tungsten substituted on the Cu sublattice at the symmetric (101)[010] tilt grain boundary in θ-CuAl2, 4.34 solute atoms per nm²; DFT-r2SCAN (remark: a lower structure of the clean boundary exists; the solute changed the boundary's structure); nearest-neighbor W-Al distance (shortest) 2.44 angstrom; nearest-neighbor W-Cu distance (shortest) 2.69 angstrom; QTAIM (Bader) atomic charge of the W solute -4.38 e; GB expansion along the plane normal, referenced to the clean GB 0.49 angstrom